DFT results

Crystal & Space group & Case & Functional & Remark & Result \\
\hline
Mo & Im-3m & Ti-N pair (Ti on Mo's site and interstitial N), 108-site supercell, 3.52 Å apart, sharing 2 host neighbours, N beside 6 Mo & PBEsol on rescaled r²SCAN geometries & not checked against measurements; the interaction reaches far, so further shells and periodic images may matter & binding energy (positive if they attract) 0.078 eV \\
cubic Al & No. 225 & sulfur replacing aluminum at the intrinsic stacking fault on the (111) plane, vs. its position in the bulk host & PBEsol on rescaled r²SCAN geometries (VASP) & not checked against measurements; a lower structure may be missing & site energy (1.2 Å from the fault's middle, in hexagonal stacking) -0.237 eV; site energy (3.5 Å from the fault's middle, in cubic stacking) -0.048 eV \\
TiN & Fm-3m & Ag on N's site & optB86b-vdW on r²SCAN geometries & not checked against measurements & solution energy (against bulk Ag and N2) 8.58 eV \\
amorphous In-Ga-Zn-O (In:Ga:Zn = 1:3:6) & - & O atom (bonded to 1 In, 1 Ga and 2 Zn; 3.52 Å from the defect) at interstitial H (charge -1; as a hydroxyl; nearest metals Ga at 2.4 Å, Zn at 2.6 Å, In at 2.7 Å, In at 2.7 Å and Zn at 3.0 Å) & HSE06 on r²SCAN geometries & such values missed their lab check; a learned potential made the glass; metals trap two of the electrons, and in HSE06 such forms are almost never as stable as charge +1; the sign means little, as η is near 1 & quadrupole coupling C_Q of ¹⁷O 3.89 MHz \\
orthorhombic Rh$_2$B & No. 62 & relaxed using the r2SCAN functional, b the shortest axis and c the longest & r²SCAN + spin-orbit coupling + Boltzmann transport with a constant mean free path & the same calculation in r2SCAN missed its lab check & apparent carrier density from the size of the mean Hall coefficient at 295 K 8.80 ×10²² cm⁻³; Hall mobility at 295 K per nm of mean free path 0.539 cm²/(V s) \\
tetragonal (P42/nmc) phase of HfO$_2$ doped with Sc on 6.25% of cation sites, with 1.56% of the O sites vacant for charge compensation & - & fully relaxed Hf$_{30}$Sc$_2$O$_{63}$ supercell, one special quasi-random structure & r2SCAN & the same calculation in r2SCAN+rVV10 missed its lab check; the tetragonal cell has distorted in this method & energy relative to the polar Pca21 phase 52.2 meV per formula unit \\
trisilylamine adsorbed on bare RuAl(110) & - & coverage 1.00 per nm², reacted: split into Si3NH4 (on Al and Ru) and 5 × H (on Ru), 5 Si-H bonds opened & r²SCAN+rVV10 & this method missed its lab check & reactive adsorption energy from the gas (negative if exothermic) -7.21 eV \\
aqueous cleavage of the Si-P bond of SiH2(OH)-PH2 (a cluster model of phosphorus-doped silicon) by F⁻ & - & associative pathway, 3 additional explicit waters, etchant concentration 1 mol/L & DLPNO-CCSD(T)/CBS//B3LYP-D4 plus ωB97M-V/SMD solvation & this method missed its lab check & Gibbs energy barrier at 25 °C (largest rise from the reactants or any minimum reached first) 44.6 kJ/mol; log10 of the Eyring rate per bond in s⁻¹ (25 °C, 1 mol/L of etchant) 5.0 \\
amorphous InGaZnO$_4$ generated with a cooling rate of 270 K/ps & - & Zn atom (with a share of the trapped electrons; neighbours O at 1.90, 1.97 and 2.48 Å; nearest metal Zn at 2.68 Å; 1.4 Å from the defect) at an O vacancy (charge 0; the missing O was bonded to 1 In and 2 Zn; nearest metals Zn at 1.4 Å, In at 1.7 Å, Zn at 1.8 Å, In at 3.2 Å and Zn at 3.5 Å) & r2SCAN & a learned potential made the glass; the structure isn't a minimum in HSE06 & gain of s electrons in the atom's sphere (relative to the same atom without the defect) 0.06 \\
I4/mmm Pt2Si(112) with one adsorbed F atom per cell & - & 137 Å² surface supercell & PBEsol + spin-orbit coupling + Boltzmann transport & the same calculation in r2SCAN missed its lab check on pure metals & diffuseness 1 - p of electron scattering (share of drift momentum lost, 0 if specular) 0.820; added resistivity times thickness per surface of a thick film (averaged over current directions) 25.53 μΩ cm nm; added resistivity times thickness per surface of a thick film (current along [11-1]) 21.96 μΩ cm nm; added resistivity times thickness per surface of a thick film (current along [1-10]) 29.11 μΩ cm nm; diffuse-scattering cross-section per defect 0.9 Å²; rise in resistivity times thickness over the clean surface's, scaled to one defect per nm² 0.28 μΩ cm nm \\
monoclinic HfZrO$_4$ & No. 7 & C dopant on an O site adjacent to a missing O atom, polar orthorhombic phase, Hf and Zr in alternate (001) planes, charge -1, spin 1/2, on the O site with 1 Hf and 2 Zr at a mean 2.11 Å and the O site with 2 Hf and 2 Zr at a mean 2.19 Å, about C1 symmetry, nucleus: C with 2 Zr at 2.08 to 2.18 Å and 2 Hf at 2.12 to 2.15 Å, part of the defect, 4.43 Å from the atom with the most spin & r²SCAN on HSE06 geometries & this charge is never the stable one & net spin on the atom (in its Voronoi cell) 0.062 electrons \\
Cr(CO)$_6$ on Ru(0001) bearing a (2×2) quarter layer of O at hcp sites & - & adsorbed as the whole molecule, 0.99 per square nanometre & r²SCAN+rVV10 & at best metastable, as a reacted form is lower in r2SCAN+rVV10 & deformation energy of the surface 0.91 eV; deformation energy of the adsorbate 3.09 eV; interaction energy of the deformed adsorbate and surface -7.10 eV; nonlocal dispersion term of the adsorption energy -1.11 eV \\
LaF$_3$ (bulk) & P-3c1 & etch reaction LaF3(s) + 2 N2H4(g) → LaF3(N2H4)2(g) & HSE06-D3(BJ)//r²SCAN+rVV10 & only r2SCAN+rVV10 has a lab check's verdict & overall reaction energy per atom removed 2.41 eV \\
Li and Zr co-doped wurtzite GaN (4.17% and 8.33% of cation sites, respectively) & - & fully relaxed Ga$_{42}$Zr$_4$Li$_2$N$_{48}$ supercell, one special quasi-random structure & r2SCAN & not checked against measurements & electromechanical coupling kt² 2.9 % \\
amorphous In-Ga-Zn-O (In:Ga:Zn = 1:3:2) & - & O atom (neighbours Zn at 1.90 Å (which has 3 O), Zn at 1.98 Å (4 O), Zn at 1.98 Å (4 O), Zn at 2.07 Å (4 O); 2.48 Å from the defect) at an O vacancy holding one H (charge +1; as H on metal; the missing O was bonded to 1 In, 1 Ga and 2 Zn; nearest metals Ga at 1.7 Å, Zn at 2.1 Å, Zn at 2.3 Å, In at 2.8 Å and Ga at 3.5 Å) & LAK on r²SCAN geometries & such values missed their lab check; a learned potential made the glass & quadrupole coupling C_Q of ¹⁷O 2.94 MHz; field-gradient asymmetry η 0.40 \\
a shorted capacitor of wurtzite Al0.67Sc0.33N (0001) between W-ended WN(0001) electrodes & - & 8 cation planes thick, ordered alloy with zigzag chains of the rarer cation, NiAs-type WN strained to fit the film, abrupt single-domain model & PBEsol on r²SCAN+rVV10 geometries & the same calculation in r2SCAN+rVV10 missed its lab check; includes any change in the interface's bonding & change in the electron barrier on polarization switching (pointing away from the electrode minus toward it) -0.84 eV \\
amorphous In-Ga-Zn oxide (In:Ga:Zn = 4:1:1) & - & O atom (bonded to 4 In; 3.33 Å from the defect) at an O vacancy (charge +2; the missing O was bonded to 4 In; nearest metals In at 2.2 Å, In at 2.2 Å, In at 2.7 Å, In at 3.4 Å and In at 3.7 Å) & LAK on r²SCAN geometries & such values missed their lab check; a learned potential made the glass; includes a lasting rearrangement of the glass & quadrupole coupling C_Q of ¹⁷O -2.11 MHz \\
α-Al$_2$O$_3$(0001), hydroxylated, 15.3 bridging OH groups/nm² & - & reaction O-H* + BCl3 → O-BCl2* + HCl (first ligand exchange), surface cell area 1.37 nm² & rev-vdW-DF2//r²SCAN+rVV10 & r2SCAN+rVV10 missed its lab check on barriers; other bonds change too & reverse barrier (from the adsorbed products) 0.21 eV; overall barrier (largest rise from any state to a later one, desorption included) 0.71 eV \\
clean (001) surface of C54-TiSi$_2$ & - & reaction MoCl5 → MoCl4* + Cl* at a full inhibitor layer of pyridine (bound by pyridine → C5H4N* + H*; 3.8 per nm²), less one molecule per cell,, 1.57 nm² supercell, gas pressure 10 Pa & transition-state theory on rev-vdW-DF2//r²SCAN+rVV10 & not checked against measurements; other bonds change too; the inhibitors move aside, over an unknown barrier; the slab has a lower form; with estimated vibrations & log10 of the reverse rate constant in s⁻¹ (400 °C) 0.0 \\
silanol-terminated α-quartz SiO$_2$(0001) slab (geminal SiOH: 9.7 nm⁻²) & - & reacted HfCp(NMe2)3 (turned into C11H25HfN3 (with H2 from the slab, on O)), adsorbate coverage of 0.70 per nm² & r²SCAN on r²SCAN+rVV10 geometries & other products may be lower & shift of the vacuum level by the adsorbate (relative to the adsorbate-free surface) -1.59 eV \\
4H-SiC & - & N interstitial adjacent to a N interstitial, 4H polytype, charge +1, spin 1/2, about C1 symmetry, nucleus: C with 2 N at 1.39 to 1.43 Å and 3 Si at 1.90 to 2.24 Å, 1.43 Å from the atom with the most spin & PBEsol on HSE06 geometries & this charge is never the stable one & isotropic ¹³C hyperfine coupling a -6.64 MHz; axial ¹³C hyperfine coupling b (A∥ = a + 2b) 17.4 MHz; net spin on the atom (in its Voronoi cell) 0.145 electrons \\
amorphous Si$_3$N$_4$ with 4.3×10¹⁴ cm⁻² NH$_2$ and 4.3×10¹⁴ cm⁻² NH & - & reaction N-H* + MoF6 → N-MoF5* + HF at a full inhibitor layer of acetic acid (bound by AcOH + NH2* → C2H3O2* + NH3; 4.3 per nm²), less one molecule per cell,, 1.16 nm² supercell, gas pressure 10 Pa & transition-state theory on HSE06-D3(BJ)//r²SCAN+rVV10 & not checked against measurements; its edge-sharing tetrahedra may be unusually reactive; one patch of a glass that a learned potential made; the slab has a lower form; with estimated vibrations & Arrhenius activation energy of the reaction from the adsorbed state (400 °C) 1.21 eV; log10 of the rate constant of the reaction from the adsorbed state in s⁻¹ (400 °C) 4.1; log10 of the reverse rate constant in s⁻¹ (400 °C) 1.2; Arrhenius activation energy of desorption of the gaseous product (400 °C) 0.32 eV; log10 of the rate constant of desorption of the gaseous product in s⁻¹ (400 °C) 13.1; log10 of the reaction probability per collision (400 °C) -8.1 \\
Ge(111)-Cl surface & - & reaction GeH4(g) + Cl* → H* + GeH3Cl(g) (exchange with a surface group; the two bonds swap partners) at a surface Ge atom, surface cell area 1.25 nm² & RPBE//r²SCAN+rVV10 & not checked against measurements & activation barrier (from the adsorbed state) 2.22 eV; transition-state energy (relative to the separated reactants) 2.30 eV; reverse barrier (from the adsorbed products) 2.41 eV; overall barrier (largest rise from any state to a later one, desorption included) 2.30 eV \\
Br atom transfer from adsorbed SiBr$_2$Cl$_2$ to the Si-terminated (112) surface of tetragonal MoSi$_2$, leaving SiBrCl$_2$* & - & - & harmonic transition-state theory on RPBE//rev-vdW-DF2 & the reactant is unbound in this method, so this means little & log10 of the forward rate constant in s⁻¹ (200 °C) 5.4; log10 of the forward rate constant in s⁻¹ (300 °C) 6.7; log10 of the forward rate constant in s⁻¹ (400 °C) 7.5 \\